Calculations on Si on O's site in alpha-Ga2O3 (R-3c) with r2SCAN with HSE06 band edges (remark: an unsure finite-size correction) yield a ZPL (h⁺ capture at q = +4) of 2.34 eV and a reorganization energy for hole capture by the q = +4 defect of 1.99 eV.
With ωB97M-V//r2SCAN+rVV10, we obtain for a full inhibitor layer of benzotriazole (bound by benzotriazole + OH* → C6H4N3* + H2O) on amorphous SiO2 with 4.1 OH per nm² (1.45 nm² cell, 2.1 molecules per nm²) (remark: r2SCAN+rVV10 missed its lab check on layers' densities and losses; one patch of a glass that a learned potential made; the full layer is unfavourable at 200 °C and 100 Pa; the slab has a lower form) a mean ΔE_rxn per molecule of 0.28 eV and a ΔE_rxn for re-adsorbing the most weakly bound molecule of 0.35 eV.